Calculated properties

β-Si3N4(0001) with surface densities of 6.0 nm⁻² for OH and 6.0 nm⁻² for NH, band of the antisymmetric deformation of CH3 bonded to Si (6 modes per cell) at the reacting site after the step O-H* + SiMe3(NMe2) → O-SiMe3* + HNMe2, A_cell = 1.5 nm² by rev-vdW-DF2 (remark: not checked against measurements; the product may have lower forms) => out-of-plane IR intensity per cell 12 km/mol
α-cristobalite SiO2(101) with 4.9 single silanols per nm², band of the bend of OH bonded to Si (mixed with the Si-O stretch of O bonded to Hf and Si; one mode per cell) at the reacting site after the step O-Hf(OMe)3* → O-HfH(OMe)2* + H2C=O (earlier: Hf(OMe)4 monomer binds at O-H and loses OMe as MeOH), 1.6 nm² cell by rev-vdW-DF2 (remark: not checked against measurements; the product may have lower forms) => out-of-plane IR intensity per cell 140 km/mol
Si(110) surface with all other sites capped by H, band of the umbrella of GeH3 bonded to Ge (one mode per cell) at the reacting site after the step GeH4(g) → GeH3* + H* (at two bonded surface atoms (bare Ge and bare Ge)), A_cell = 1.3 nm² by rev-vdW-DF2 (remark: not checked against measurements; the product may have lower forms) => out-of-plane IR intensity per cell 90 km/mol
(OH + H)/AlN(10-10) at full coverage (one OH atop each surface Al, one H atop each surface N), band of the bend of OH bonded to Al (2 modes per cell) at the reacting site after the step O-H* + HfCl4 → O-HfCl3* + HCl, A_cell = 0.9 nm² by PBEsol (remark: not checked against measurements; the product may have lower forms; rough, from few k-points) => IR band intensity per simulation cell (sum over both field directions parallel to the surface) 570 km/mol
clean Mo(110) surface, band of the umbrella of CH3 bonded to N (one mode per cell) at the reacting site after the step NMe2* → MeN=CH2* + H* (earlier: NMe2 is adsorbed alone), A_cell = 1.1 nm² by PBEsol (remark: not checked against measurements; the product may have lower forms) => out-of-plane IR intensity per cell 1.1 km/mol
amorphous InGaZnO4 with 6.9 OH per nm², band of the O-H stretch of OH bonded to Ga (one mode per cell) at the reacting site after the step O-SiH3* + H2O → O-SiH2(OH)* + H2 (earlier: SiH3(NiPr2) binds at O-H and loses NiPr2 as HNiPr2), 1.2 nm² cell by r²SCAN+rVV10 (remark: not checked against measurements; one small patch, and a learned potential made the glass; the product may have lower forms) => out-of-plane IR intensity per cell 2.6 km/mol
HfO2(-111) (monoclinic, hydroxylated, terminal OH 2.3/nm², bridging OH 2.3/nm²), band of the bend of OH bonded to two Hf (the lower in wavenumber of 2 such; 2 modes per cell) at the reacting site after the step O-H* + MoF6 → O-MoF5* + HF, A_cell = 1.3 nm² by rev-vdW-DF2 (remark: not checked against measurements; other bonds also changed, which the equation doesn't show; the product may have lower forms) => out-of-plane IR intensity per cell 25 km/mol